| compound | symmetry | system | method | remark | result |
|---|---|---|---|---|---|
| wurtzite aluminum nitride | P63mc | substitutional Si impurity at the Al site neighboring a substitutional Ti impurity at the Al site, charge +1, spin 1/2, about C1 symmetry, nucleus: Ti with 4 N at 1.95 to 2.06 Å, part of the defect and with the most spin | HSE06 hybrid DFT | not checked against measurements | nuclear quadrupole coupling constant CQ of ⁴⁷Ti 35.1 MHz; quadrupolar asymmetry parameter ηQ 0.28 |
| hydroxylated m-ZrO2(001) [7.5 bridging OH nm⁻², 5.6 OH nm⁻² → Cl] | - | surface unit cell of 1.07 nm² | r2SCAN+rVV10 | - | mean net atomic charge (Bader) before modification, surface Zr that gains 1 added Cl neighbors 2.67 e; q_Zr from Bader analysis, averaged over surface Zr with 1 bonded added Cl, after modification 2.64 e; average initial length of the Zr–O back bonds left unbroken by the modification, for surface Zr atoms that bond to 1 added Cl 2.165 Å; ⟨d(Zr–O)⟩ of the intact back bonds after modification for surface Zr bonded to 1 of the added Cl atoms 2.124 Å |
| aqueous Si(OH)2F-OSi(OH)3 + H3PO4 reaction (Si–O cleavage, SiO2 cluster model) | - | 4 extra explicit H2O, [etchant] = 1 M, associative pathway | ωB97M-V/SMD//B3LYP-D4 | this method missed its lab check | G_rel of the product complex (25 °C, reference: infinitely separated reactants) 36.1 kJ/mol |
| Mg,W-codoped polar orthorhombic ZrO2 (Pca2₁) with 3.12% Mg and 3.12% W on the cation sites | - | 0 GPa, one Zr30MgWO64 quasirandom supercell, spatially uniform +P to −P switching, tetragonal pathway | DFT-LDA | not checked against measurements | barrier height for polarization switching 33.2 meV per formula unit; energy difference between the reversed and initial states at fixed dopant positions -0.6 meV per formula unit; Ps along c (ΔP/2) 55.9 μC cm⁻² |
| aqueous half-reaction [WOF2(OH)2]⁻ + H2O + e⁻ ⇌ [WF2(OH)4]²⁻ | - | - | ωB97M-V/SMD//B3LYP-D4 with 12 explicit outer waters | the method's mean absolute error on like measurements is 0.19 V | standard reduction potential on the SHE scale -1.13 V |
| 4H-silicon carbide | - | C-on-Si antisite neighboring the Si vacancy, hk configuration on Si sites, total magnetic moment 3 μ_B for q = -1 and 2 μ_B for q = -2 | HSE06 hybrid DFT | the spin is unsure; from an extrapolated curve; such barriers missed their lab check, and real ones can be far lower | classical e⁻ capture barrier (CCD curve crossing, q_initial = -1) 0.20 eV |
| α-cristobalite SiO2(101) with 4.9 single silanols per nm² | - | band of the Si-O stretch of OH bonded to Si (mixed with the motion of the slab's own bonds; the lower in wavenumber of 2 such; 2 modes per cell) at the reacting site after the step O-SiMe3* + SiCl4 → O-SiCl3* + SiMe3Cl (earlier: SiMe3(NMe2) binds at O-H and loses NMe2 as HNMe2), 1.6 nm² cell | HSE06-D3(BJ) | not checked against measurements; the product may have lower forms | IR intensity per cell with the field normal to the surface 67 km/mol |
| supported Ta_3 cluster on bare GaN(10-10) | - | lowest-energy structure found, unreacted with the surface | r2SCAN+rVV10 | this method missed its lab check; the intact adatom is only metastable; rests on an intact structure that is metastable against reacting with the surface; the flat form isn't level | Eb = [n E_adatom/slab − E_cluster/slab − (n − 1) E_slab]/n 0.08 eV; energy required to detach a single atom from the cluster onto the bare surface as an isolated adatom 0.78 eV |
| amorphous oxide with a metal composition of In:Ga:Zn = 3:2:1 | - | In atom (bonded to 5 O; 3.84 Å from the defect) at an O vacancy holding one H (charge +1; as H on metal; the missing O was bonded to 1 In, 2 Ga and 1 Zn; nearest metals Ga at 1.8 Å, In at 2.0 Å, Ga at 2.6 Å, Zn at 3.1 Å and Ga at 3.2 Å) | r2SCAN meta-GGA | not checked against measurements; a learned potential made the glass; without the cell's charged background, about 0.2 eV higher per unit of positive charge; with the core hole its sign may differ | In 1s binding energy shift without final-state effects, relative to the In average in the defect-free film 0.59 eV; change in the atom's initial-state In 1s binding energy on introducing the defect -0.24 eV |
| hydroxylated wurtzite ZnO(10-10), with 3.0 terminal OH, 3.0 bridging OH and 3.0 H2O per nm² | - | reaction O-H* + InMe3 → O-InMe2* + CH4 (first ligand exchange), 1.34 nm² cell | transition-state theory on HSE06-D3(BJ)//r2SCAN+rVV10 | r2SCAN+rVV10 missed its lab check on barriers; other bonds change too | lg(k/s⁻¹), adsorbed state → TS, at 100 °C 5.0; lg(k/s⁻¹), adsorbed state → TS, at 200 °C 6.8; lg(k/s⁻¹), adsorbed state → TS, at 300 °C 7.9; lg(k/s⁻¹), adsorbed state → TS, at 400 °C 8.7 |
| amorphous In-Zn oxide (In:Zn = 5:1) | - | In atom (bonded to 5 O; 3.52 Å from the defect) at an O vacancy holding two H (charge +2; as one H on metal and a hydroxyl; the missing O was bonded to 3 In; nearest metals In at 2.0 Å, In at 2.3 Å, In at 2.7 Å, Zn at 2.8 Å and In at 3.5 Å) | HSE06 on r2SCAN geometries | such values missed their lab check, which had only other elements; a learned potential made the glass | ¹¹⁵In quadrupole coupling C_Q (eQV_zz/h) 230 MHz |
| ligand-exchange pathway from SiCl(CH2CH3)2(CH3) + Zn(C2H5)2 to SiCl(CH2CH3)3 + Zn(C2H5)(CH3) in the gas phase | - | - | ωB97M-V//ωB97X-D3(BJ) | not checked against measurements; a lower saddle may exist | ΔH‡(298 K) relative to separated reactants on the singlet surface 170.4 kJ/mol |
| c-silicon | - | substitutional S neighboring F in an interstitial position, spin magnetic moments of 0 and 1 μB in charge states +1 and 0, respectively | DD-r2SCAN | it has rearranged away from the named sites; such barriers missed their lab check, and real ones can be far lower | Marcus activation energy for electron capture by the defect in charge state +1 0.15 eV |
| amorphous In-Ga oxide (In:Ga = 2:1) | - | In atom (bonded to 5 O; 3.94 Å from the defect) at an O vacancy (charge 0; the missing O was bonded to 2 In and 1 Ga; nearest metals In at 1.7 Å, In at 1.9 Å, Ga at 2.0 Å, In at 3.6 Å and In at 3.8 Å) | r2SCAN meta-GGA | not checked against measurements; a learned potential made the glass; with the core hole its sign may differ | In 1s binding energy shift without final-state effects, relative to the In average in the defect-free film -0.05 eV; change in the atom's initial-state In 1s binding energy on introducing the defect -0.16 eV |
| Ge_Zn with added H near the a-HfO2/a-InGaZn4O7 interface | - | a-InGaZn4O7 side of interface 1, d = 1.7 Å | r2SCAN meta-GGA | one site in one model; binding against interstitial H probably comes from the glass's unlike sites, not an attraction; not checked against measurements | binding energy (positive if bound) relative to interstitial H 5.8 Å into the amorphous InGaZn4O7, Fermi level at mid-gap of amorphous InGaZn4O7 0.46 eV |
| amorphous oxide with a metal composition of In:Ga:Zn = 1:1:4 | - | O atom (bonded to 2 In, 1 Ga and 1 Zn; 3.10 Å from the defect) at an O vacancy (charge +2; the missing O was bonded to 2 In and 2 Zn; nearest metals Zn at 2.2 Å, Zn at 2.2 Å, Ga at 2.7 Å, In at 2.8 Å and In at 2.9 Å) | LAK on r2SCAN geometries | such values missed their lab check; a learned potential made the glass | C_Q (e²qQ/h) of ¹⁷O 2.05 MHz |
| Si0.5Ge0.5(100) with Si–OH and Ge–H on every dimer, alternating between the two sides of the row | - | etch step (*Ge)2(*GeH)Si(OH) + HF(g) + HF(g) → (*Ge)2(*GeH)SiF + HF(g) + H2O(g) (HF replacing OH, with a second HF as the proton's relay), central Si with r(Si–O) = 1.66 Å and r(Si–Ge) = 2.39, 2.39, 2.46 Å before reaction, scissile bond 1.66 Å, A_cell = 1.22 nm² | transition-state theory on HSE06-D3(BJ)//r2SCAN+rVV10 with a CCSD(T) cluster correction | r2SCAN+rVV10 missed its lab check on barriers; one random arrangement of the alloy | log₁₀[k(25 °C)/s⁻¹] for reaction from the adsorbed complex -8.4; log₁₀[k(250 °C)/s⁻¹] for reaction from the adsorbed complex 0.4; log₁₀[k(600 °C)/s⁻¹] for reaction from the adsorbed complex 5.0 |
| inward C transport at the ε-TaN(10-11) surface terminated by N | - | C areal density 1.2 nm⁻², initial state: most stable surface site, final state: most stable subsurface site no deeper than 2.15 Å | RPBE on rescaled rev-vdW-DF2 geometries | not checked against measurements | overall activation barrier Ea (not ZPE-corrected) 1.65 eV |
| aqueous Hf(OH)3-OHf(OH)3 + H3PO4 reaction (Hf–O cleavage, HfO2 cluster model) | - | explicit solvation by 3 further H2O, 1 mol dm⁻³ etchant, mechanism in which the metal first coordinates the new ligand | r2SCAN-D4/SMD//B3LYP-D4 | this method missed its lab check; the metal has fewer neighbors than in many solids, so may react far more easily than its film; the metal may hold too few waters; ωB97M-V's barriers on metals are below measured ones; forms with a further bridge, which can be much lower, were left out | log10 of the Eyring rate constant per bond (s⁻¹) at 25 °C and 1 M etchant 4.3 |
| initially bare rutile SnO2(110), after replacing 0.8 O per nm² by 2 F each | - | reaction O(surface) + 2 HF(g) → 2 F(surface) + H2O(g), 1.29 nm² cell | r2SCAN+rVV10 | not checked against measurements; sensitive to the slab's thickness | mean energy of reaction for building up this coverage from zero -2.18 eV |
| NO on fluorinated bixbyite Y2O3(111) (3.1 bridging F/nm²) | - | not dissociated, surface concentration 0.52E14 cm-2 | ωB97M-V//r2SCAN+rVV10 | not checked against measurements | adsorption energy, defined as E(adsorbate/surface) − E(surface) − E(free adsorbate) -0.25 eV |
| bare β-Si3N4(0001) | - | Ta atom (in C10H29N5Ta; bonded to 5 N, and to N of the surface) of reacted Ta(NMe2)5 (split into C8H23N4Ta (on N and Si), H (on N) and C2H6N (on Si)), coverage 0.67 per nm² | HSE06 ΔSCF on r2SCAN+rVV10 geometries | not checked against measurements; the surface is metastable, as it has a lower form; other products may be lower; less sure for a transition metal in a compound | Ta 4f7/2 CLS relative to Ta with 5 N neighbors in gaseous Ta(N(CH3)2)5 2.05 eV |
| rhombohedral LaAlO3 | R-3c | Co on Al's site, net spin 3 μB at charge -1 and 2 μB at charge -2 | HSE06 hybrid DFT | - | total mass-weighted distortion ΔQ (-1/-2) 2.26 amu^½ Å; largest atomic displacement between the -1 and -2 charge states 0.08 Å |
| amorphous In-Ga-Zn oxide (In:Ga:Zn = 1:3:6) | - | O atom (of a hydroxyl; neighbours Zn at 2.05 Å (which has 4 O), Zn at 2.06 Å (4 O), Zn at 2.09 Å (4 O); H at 1.005 Å; 1.0 Å from the defect) at interstitial H (charge +1; as a hydroxyl; nearest metals Zn at 2.3 Å, Zn at 2.4 Å, Zn at 2.8 Å, Zn at 2.9 Å and In at 2.9 Å), 1 eV broadening, energy scale calibrated to ZnO's measured peak | LAK with a full core hole on r2SCAN geometries | not checked against measurements; a learned potential made the glass | O K-edge XAS peak cross-section (1st of 3 peaks) 1.17 Mb; O K-edge XAS peak cross-section (peak 2 of 3) 1.60 Mb; O K-edge absorption cross section at the 3rd of 3 peaks 0.44 Mb |